Simulation summary

PBEsol run on BiF4K in #123 finished: wavenumber of the lowest-lying optical phonon at the Brillouin zone centre (negative if imaginary) = 64.22 cm^-1, direction-averaged optical dielectric constant = 2.773, long-wavelength refractive index n∞ averaged over polarisation directions = 1.665, optical anisotropy Δn (ne − no) = -0.151
HSE06 run on MgBeSn2P2As2 in P1, +3% biaxial strain in the (001) plane finished: wavenumber of the lowest-lying optical phonon at the Brillouin zone centre (negative if imaginary) = 86.53 cm^-1
PBEsol run on MgO2 in #71 finished: wavenumber of the lowest-lying optical phonon at the Brillouin zone centre (negative if imaginary) = 214.1 cm^-1, direction-averaged optical dielectric constant = 3.056, long-wavelength refractive index n∞ averaged over polarisation directions = 1.748
MACE-MPA-0 (machine-learned potential) run on NbPd in #51, lattice fixed to that of VPd finished: wavenumber of the lowest-lying optical phonon at the Brillouin zone centre (negative if imaginary) = 79.11 cm^-1
PBEsol run on In5NAs3Sb in R3m finished: wavenumber of the lowest-lying optical phonon at the Brillouin zone centre (negative if imaginary) = 26.12 cm^-1
r2SCAN run on Ag3AsSe4 in #215, (111)-plane biaxial strain: -2.4% finished: wavenumber of the lowest-lying optical phonon at the Brillouin zone centre (negative if imaginary) = -27.67 cm^-1
PBEsol run on AlAsIn3Sb3 in #156 finished: wavenumber of the lowest-lying optical phonon at the Brillouin zone centre (negative if imaginary) = 27.71 cm^-1
PBEsol run on Bi4GaIn3 in #121 finished: wavenumber of the lowest-lying optical phonon at the Brillouin zone centre (negative if imaginary) = 22.90 cm^-1
LDA run on CdCl6KTl in #149 (remark: doubtful: it relaxed to a cell whose proportions differ from the given one's by over 8%) finished: wavenumber of the lowest-lying optical phonon at the Brillouin zone centre (negative if imaginary) = 35.12 cm^-1
MACE-MPA-0 (machine-learned potential) run on CoO2Pd delafossite, -0.75% strain applied along the [1-100] axis finished: wavenumber of the lowest-lying optical phonon at the Brillouin zone centre (negative if imaginary) = 90.69 cm^-1
r2SCAN run on HfZr4 in #71, (010)-plane biaxial strain: -1% finished: wavenumber of the lowest-lying optical phonon at the Brillouin zone centre (negative if imaginary) = 68.86 cm^-1
HSE06 run on BePbS2 in #26 finished: wavenumber of the lowest-lying optical phonon at the Brillouin zone centre (negative if imaginary) = 41.15 cm^-1